{"compound": "Sr2AuSb", "space_group": "P4/mmm", "system": "neutral Au_Sr, cell size N_atoms = 32", "method": "HSE06", "electronic DOS in a window of about ±0.4 eV centered on the Fermi energy [states/eV per atom]": 0.252}
{"compound": "MgTiPdIn", "space_group": "P4mm", "system": "neutral V_In, cell size N_atoms = 32", "method": "HSE06", "electronic DOS in a window of about ±0.4 eV centered on the Fermi energy [states/eV per atom]": 0.541}
{"compound": "Ti2Ni3Cu", "space_group": "P-3m1", "system": "neutral V_Cu, cell size N_atoms = 36", "method": "AM05", "electronic DOS in a window of about ±0.4 eV centered on the Fermi energy [states/eV per atom]": 0.904}
{"compound": "Sr2Au3Sn4Ge", "space_group": "P-4m2", "method": "PBEsol", "electronic DOS in a window of about ±0.4 eV centered on the Fermi energy [states/eV per atom]": 0.338}
{"compound": "Nb5Ag", "space_group": "P2/m", "method": "r2SCAN", "electronic DOS in a window of about ±0.4 eV centered on the Fermi energy [states/eV per atom]": 0.937}
{"compound": "Ca2IrB", "space_group": "R3m", "system": "Ga_B, site fraction 1/13", "method": "BEEF-vdW", "electronic DOS in a window of about ±0.4 eV centered on the Fermi energy [states/eV per atom]": 0.582}
{"compound": "Rh7Co", "space_group": "Fm-3m", "system": "Ni_Co, site fraction 1/4", "method": "HSE06", "remark": "not the ground state; doubtful: the cell isn't fully relaxed", "electronic DOS in a window of about ±0.4 eV centered on the Fermi energy [states/eV per atom]": 0.734, "spin polarization P close to the Fermi level [%]": -4.43, "total spin magnetic moment of the cell [μ_B]": 13.42, "highest spin moment of any atom [μ_B]": 2.502}
{"compound": "PtCdAg3", "space_group": "Cm", "method": "WC", "electronic DOS in a window of about ±0.4 eV centered on the Fermi energy [states/eV per atom]": 0.302}
{"compound": "MgTi2Rh3", "space_group": "P4/mmm", "system": "neutral V_Ti, cell size N_atoms = 24", "method": "r2SCAN", "electronic DOS in a window of about ±0.4 eV centered on the Fermi energy [states/eV per atom]": 0.435}
{"compound": "tungsten diarsenide", "space_group": "C2/m", "system": "neutral As_W, cell size N_atoms = 36", "method": "HSE06", "electronic DOS in a window of about ±0.4 eV centered on the Fermi energy [states/eV per atom]": 0.280}
{"compound": "L12 TiPd3", "method": "SOGGA", "electronic DOS in a window of about ±0.4 eV centered on the Fermi energy [states/eV per atom]": 0.898}
{"compound": "SrWGaO5", "space_group": "C2/c", "method": "r2SCAN+D3(BJ)", "electronic DOS in a window of about ±0.4 eV centered on the Fermi energy [states/eV per atom]": 0.321}
{"compound": "La2Rh4InSn3", "space_group": "P-4m2", "system": "neutral In-on-Sn antisite (4-fold site), 30-atom cell", "method": "PBEsol", "electronic DOS in a window of about ±0.4 eV centered on the Fermi energy [states/eV per atom]": 0.717}
{"compound": "Fe6PtNi5", "space_group": "Cmmm", "system": "neutral V_Fe (next to 4 Fe, 7 Ni and 1 Pt), cell size N_atoms = 36", "method": "r2SCAN", "electronic DOS in a window of about ±0.4 eV centered on the Fermi energy [states/eV per atom]": 0.628, "spin polarization P close to the Fermi level [%]": -56.14, "total spin magnetic moment of the cell [μ_B]": 61.09, "highest spin moment of any atom [μ_B]": 3.167}
{"compound": "W2TiMoTe8", "space_group": "P1", "system": "Al_Mo, site fraction 1/4", "method": "HSEsol", "electronic DOS in a window of about ±0.4 eV centered on the Fermi energy [states/eV per atom]": 0.276}
{"compound": "GeSi8C", "space_group": "Imm2", "system": "neutral V_Si (site 2 of 8), cell size N_atoms = 50", "method": "HSE06", "electronic DOS in a window of about ±0.4 eV centered on the Fermi energy [states/eV per atom]": 0.014}
{"compound": "TaWMoSi6", "space_group": "I4mm", "system": "neutral Ta-on-W antisite, 36-atom cell", "method": "r2SCAN", "electronic DOS in a window of about ±0.4 eV centered on the Fermi energy [states/eV per atom]": 0.205}
{"compound": "Mg3NbCo8", "space_group": "P3m1", "method": "r2SCAN", "electronic DOS in a window of about ±0.4 eV centered on the Fermi energy [states/eV per atom]": 0.848, "spin polarization P close to the Fermi level [%]": -49.19, "highest spin moment of any atom [μ_B]": 1.849}
{"compound": "CuCoAl", "space_group": "P-62m", "method": "revTPSS", "electronic DOS in a window of about ±0.4 eV centered on the Fermi energy [states/eV per atom]": 0.614, "spin polarization P close to the Fermi level [%]": -28.56, "highest spin moment of any atom [μ_B]": 1.187}
{"compound": "La3GaO", "space_group": "Pm-3m", "system": "B_O, site fraction 1/8", "method": "HSE06", "electronic DOS in a window of about ±0.4 eV centered on the Fermi energy [states/eV per atom]": 0.460}
{"compound": "La4Ag3Sn", "space_group": "I4/mmm", "method": "r2SCAN+SOC", "electronic DOS in a window of about ±0.4 eV centered on the Fermi energy [states/eV per atom]": 0.968}
{"compound": "A15 Nb3Rh", "method": "r2SCAN+SOC", "electronic DOS in a window of about ±0.4 eV centered on the Fermi energy [states/eV per atom]": 0.819}
{"compound": "VMoMn4", "space_group": "F-43m", "method": "LDA", "electronic DOS in a window of about ±0.4 eV centered on the Fermi energy [states/eV per atom]": 1.440}
{"compound": "La4Ge3", "space_group": "I-43d", "system": "Si_Ge, site fraction 1/12", "method": "HSE12", "electronic DOS in a window of about ±0.4 eV centered on the Fermi energy [states/eV per atom]": 0.263}
{"compound": "LuB2C", "space_group": "Pbam", "system": "neutral Lu vacancy, 32-atom cell", "method": "MS0", "electronic DOS in a window of about ±0.4 eV centered on the Fermi energy [states/eV per atom]": 0.164}
{"compound": "ZrV2Ga4", "space_group": "I4/mmm", "system": "Sc_Zr, site fraction 1/4", "method": "r2SCAN+SOC", "electronic DOS in a window of about ±0.4 eV centered on the Fermi energy [states/eV per atom]": 0.449}
{"compound": "Pd2P", "space_group": "P31m", "system": "neutral Pd vacancy (4-fold site), 27-atom cell", "method": "PBEsol", "electronic DOS in a window of about ±0.4 eV centered on the Fermi energy [states/eV per atom]": 0.523}
{"compound": "Pd9CuIn2", "space_group": "P4/mmm", "method": "rVV10", "electronic DOS in a window of about ±0.4 eV centered on the Fermi energy [states/eV per atom]": 0.845}
{"compound": "Ta2PtAl3", "space_group": "P63/mmc", "method": "PBEsol+SOC", "electronic DOS in a window of about ±0.4 eV centered on the Fermi energy [states/eV per atom]": 0.393}
{"compound": "TiCu3Te3Se", "space_group": "R3m", "method": "PBEsol", "electronic DOS in a window of about ±0.4 eV centered on the Fermi energy [states/eV per atom]": 0.621}
{"compound": "ordered Hf0.25Ti0.75N", "space_group": "C2/m", "system": "W_Ti (site 2 of 3), site fraction 1/18", "method": "PBEsol", "electronic DOS in a window of about ±0.4 eV centered on the Fermi energy [states/eV per atom]": 0.393}
{"compound": "Zr5TaSi4", "space_group": "P4/m", "system": "neutral H_i, cell size N_atoms = 30", "method": "PBEsol", "electronic DOS in a window of about ±0.4 eV centered on the Fermi energy [states/eV per atom]": 0.544}